Computed values

Within r²SCAN+SOC, SnRh<sub>2</sub>Ba (R-3m) (+1.5% [0001] uniaxial strain) is found to have a mean atomic volume of 25.6 Å³/atom.
Within r²SCAN, CoRhYP<sub>2</sub> (I-4m2) (lattice fixed to that of CaRhCoP<sub>2</sub>) is found to have a lowest zone-center optical phonon frequency (negative if imaginary) of 119.3 1/cm.
h-BN (P6<sub>3</sub>/mmc) was studied in r²SCAN+rVV10, where its lowest zone-center optical phonon frequency (negative if imaginary) equals 52.25 1/cm, its Tr(κ<sub>L</sub>)/3 at room temperature equals 227.7 W/mK, its in-plane (⊥ c) lattice thermal conductivity at room temperature equals 338.5 W/mK and its lattice thermal conductivity (κ<sub>xx</sub> + κ<sub>yy</sub> + κ<sub>zz</sub>)/3 at room temperature with one isotope per element equals 283.8 W/mK. In the lab, it shows a thermal conductivity of 0.2 W/(cm K) (hexagonal, ceramic, 293 K, hot-pressed) and a thermal conductivity of 602 W/(m K) (h-BN, in the basal plane, 298 K, trilayer, uncertainty 247).
Within MGGAC, rhombohedral BaTiO3 (R3m) (-0.8% uniaxial strain along [1-100]) is found to have a theoretical minimum direct band gap of 3.177 eV. Experimentally, unstrained BaTiO3 (P4mm) has a smallest direct gap of 3.05 eV (298 K, optical absorption).
Mg<sub>2</sub>Sr<sub>3</sub>BaSb<sub>4</sub> (Cm) was studied in PBEsol, where its lowest zone-center optical phonon frequency (negative if imaginary) equals 54.47 1/cm.
SrRhP (P-6m2) was studied in AM05, where its lowest zone-center optical phonon frequency (negative if imaginary) equals 106.3 1/cm.
SnGeTiO<sub>6</sub> (P312) was studied in MACE-MPA-0+D3(BJ) (machine-learned potential) (remark: without LO-TO splitting), where its highest phonon wavenumber at q = 0 (without LO–TO splitting) equals 711 1/cm.
GaAlPSb (Pmm2) (+3% biaxial strain in the (010) plane) was studied in r²SCAN (remark: without LO-TO splitting), where its highest phonon wavenumber at q = 0 (without LO–TO splitting) equals 385 1/cm.
Within PBEsol, ZnAlBO4 (I-4) (at 8 GPa) is found to have a theoretical band gap E<sub>g</sub> of 4.31 eV.
BiNaSe<sub>2</sub> (R-3m) was studied in HSE06, where its formation energy from the elements equals -0.79 eV/atom.
As4Se3 (R-3m) was studied in r²SCAN+D3(BJ), where its mean atomic volume equals 22.8 Å³/atom.
Within r²SCAN+D3(BJ), Hf2TiSSe5 (P3m1) is found to have a formation energy from the elements of -1.51 eV/atom.
Within PBEsol, Pb<sub>3</sub>Mg<sub>2</sub>S<sub>3</sub>Se<sub>2</sub> (R-3m) is found to have a mean atomic volume of 23.5 Å³/atom.
Ru<sub>4</sub>FeMnTa<sub>2</sub> (I4/mmm) was studied in r²SCAN, where its near-Fermi-level density of states (DOS, window half-width ≈ 0.2 eV) equals 0.498 states/eV per atom, its spin polarization around the Fermi energy equals 50.68 % and its largest single-site spin moment (m<sub>max</sub>) equals 3.795 μB.
D022 Pd<sub>3</sub>Ta (uniaxial ε_[100] = +3.6%, ε<sub>⊥</sub> = 0) was studied in r²SCAN+SOC, where its near-Fermi-level density of states (DOS, window half-width ≈ 0.2 eV) equals 0.360 states/eV per atom, its mean Fermi velocity ⟨v<sub>F</sub>⟩ equals 5.282 10⁵ m/s, its strain energy per atom equals 17.61 meV per atom and its uniaxial stress (+ tensile, − compressive) equals 9.901 GPa.
Within HSE06, Ca<sub>2</sub>NaPO (P4/mmm) is found to have a theoretical minimum direct band gap of 1.816 eV.